[HSE] purple plague (AuAl2) (Fm-3m), (311) surface, 12.7 Å film: DOS within ~0.2 eV of EF = 0.370 states/eV per atom
[HSEsol] Fe2MnNi2Pd, film with its surfaces parallel to the (110) planes, about 7 Å thick (on the ordered crystal's own axes), with Co for the outermost Mn: DOS within ~0.2 eV of EF = 0.272 states/eV per atom, spin polarisation of the electronic states near the Fermi level = -30.30 %, largest single-site spin moment (m_max) = 3.775 μ_B
[GGA-PBEsol] Ni2P2Ta, film with its surfaces parallel to the (11-20) planes, about 15 Å thick (on the ordered crystal's own axes), with Ru for the outermost Ni: DOS within ~0.2 eV of EF = 0.585 states/eV per atom
[vdW-DF2] YZr3 (P63/mmc, hexagonal), (0001) surface, 7.8 Å film: DOS within ~0.2 eV of EF = 1.737 states/eV per atom
[MGGAC] AgIn3La2 (P3m1, trigonal): DOS within ~0.2 eV of EF = 0.187 states/eV per atom
[GGA-PBEsol] AgRuScZr (P4mm, tetragonal), (110) surface, 9.0 Å film: DOS within ~0.2 eV of EF = 0.733 states/eV per atom
[DFT-LDA] AuRbTe3U (Cmcm, orthorhombic), (110) surface, 12.5 Å film: DOS within ~0.2 eV of EF = 1.638 states/eV per atom, spin polarisation of the electronic states near the Fermi level = 100 %, largest single-site spin moment (m_max) = 2.061 μ_B
[PBEsol+U+SOC] AgGd2Zn (P4/mmm, tetragonal), (110) surface, 10.1 Å film: DOS within ~0.2 eV of EF = 0.933 states/eV per atom, largest single-site spin moment (m_max) = 7.042 μ_B, largest magnitude of the atomic orbital moment μL = 0.010 μ_B
[rVV10] Ni5GaSe2 (I4/mmm), sheet, 1 layer: DOS within ~0.2 eV of EF = 0.524 states/eV per atom
[vdW-DF2] Fe2NiPt (I-4m2, tetragonal): DOS within ~0.2 eV of EF = 0.892 states/eV per atom, average band velocity magnitude at EF = 3.004 10⁵ m/s, spin polarisation of the electronic states near the Fermi level = -65.68 %, largest single-site spin moment (m_max) = 2.737 μ_B
[HSE] WPd2Ag (P4/mmm), (110) surface, 7.9 Å film: DOS within ~0.2 eV of EF = 0.427 states/eV per atom
[mBEEF] F2NiPt (R-3m, rhombohedral), (11-20) surface, 8.4 Å film (remark: doubtful: the run may have ended in a false, metastable or unconverged electronic or spin state): DOS within ~0.2 eV of EF = 0.494 states/eV per atom, spin polarisation of the electronic states near the Fermi level = 4.77 %
[HSE12s] PtRh (I41/amd, tetragonal), (110) surface, 8.2 Å film: DOS within ~0.2 eV of EF = 1.027 states/eV per atom
[vdW-DF-cx] BCCoLa (P4/nmm, tetragonal), (001) surface, 7.7 Å film: DOS within ~0.2 eV of EF = 1.007 states/eV per atom, largest single-site spin moment (m_max) = 0.044 μ_B
[DFT-LDA] beta-cobalt, (111) surface, 14.0 Å film: DOS within ~0.2 eV of EF = 1.156 states/eV per atom, spin polarisation of the electronic states near the Fermi level = -65.61 %, largest single-site spin moment (m_max) = 1.679 μ_B
[r²SCAN] Au2InSb (P-6m2, hexagonal), (11-20) surface, 8.6 Å film (remark: doubtful): DOS within ~0.2 eV of EF = 0.482 states/eV per atom
[GGA-PBEsol] hexagonal vanadium disilicide, (11-20) surface, 9.8 Å film: DOS within ~0.2 eV of EF = 0.715 states/eV per atom
[HSE12+SOC] Rh2NiGa3 (P4/mmm), (101) surface, 11.3 Å film: DOS within ~0.2 eV of EF = 0.323 states/eV per atom
[HSE] Hf2CSi (P63/mmc), (11-20) surface, 4.9 Å film: DOS within ~0.2 eV of EF = 0.498 states/eV per atom
[r²SCAN] Al5CoPd4 (P4/mmm, tetragonal): DOS within ~0.2 eV of EF = 0.286 states/eV per atom, spin polarisation of the electronic states near the Fermi level = 4.76 %, largest single-site spin moment (m_max) = 1.001 μ_B
[GGA-PBEsol] Hf5Ru4Co (P4/mmm): DOS within ~0.2 eV of EF = 0.412 states/eV per atom, Voigt–Reuss–Hill shear modulus = 93.71 GPa, isotropic Young's modulus in the Voigt–Reuss–Hill (VRH) scheme = 244.2 GPa, c11 = 371.9 GPa, c12 = 124.9 GPa, c13 = 123.2 GPa
[r²SCAN] In2Se6Ta3 (R32, rhombohedral), (10-11) surface, 10.1 Å film: DOS within ~0.2 eV of EF = 0.368 states/eV per atom
[HSE] CaMnRhP2 (I-4m2), (100) surface, 7.9 Å film: DOS within ~0.2 eV of EF = 0.266 states/eV per atom, spin polarisation of the electronic states near the Fermi level = 49.81 %, largest single-site spin moment (m_max) = 3.859 μ_B
[HISS] CuNpOP (P4/nmm, tetragonal): DOS within ~0.2 eV of EF = 0.036 states/eV per atom, spin polarisation of the electronic states near the Fermi level = 65.61 %, largest single-site spin moment (m_max) = 2.660 μ_B
[r²SCAN] Hg2La, film with its surfaces parallel to the (11-20) planes, about 8 Å thick, with Ga for the outermost Hg: DOS within ~0.2 eV of EF = 0.731 states/eV per atom
[HSE] Co2CrGe (Fm-3m, cubic), (110) surface, 6.0 Å film: DOS within ~0.2 eV of EF = 0.169 states/eV per atom, spin polarisation of the electronic states near the Fermi level = 71.26 %, largest single-site spin moment (m_max) = 3.418 μ_B
[r²SCAN] Hf3N (P6322, hexagonal), (11-20) surface, 11.0 Å film: DOS within ~0.2 eV of EF = 0.867 states/eV per atom
[HSEsol] AgAlCu2 (Pmmn, orthorhombic), (100) surface, 6.4 Å film (remark: doubtful): DOS within ~0.2 eV of EF = 0.348 states/eV per atom
[r²SCAN] MoTaW4 (P-3m1, trigonal), (11-20) surface, 11.2 Å film: DOS within ~0.2 eV of EF = 0.564 states/eV per atom
[vdW-DF3-opt1] Sr4Zn (I4/m, tetragonal), (101) surface, 14.9 Å film: DOS within ~0.2 eV of EF = 1.336 states/eV per atom
[GGA-PBEsol] La2RhSe (R-3m), (11-20) surface, 6.2 Å film: DOS within ~0.2 eV of EF = 0.846 states/eV per atom
[DFT-LDA] GaRh2V (P4/mmm, tetragonal): DOS within ~0.2 eV of EF = 0.671 states/eV per atom, average band velocity magnitude at EF = 4.473 10⁵ m/s